First-principles data

According to r²SCAN, CeNb3O9 (No. 107) has a ΔHf of -2.99 eV per atom. At the HSE level, Na2LiBe3As3 (No. 156) shows a K_HSE06 of 48 GPa, a shear modulus calculated with the HSE06 hybrid functional of 33 GPa and a HSE06 Young's modulus of 81 GPa.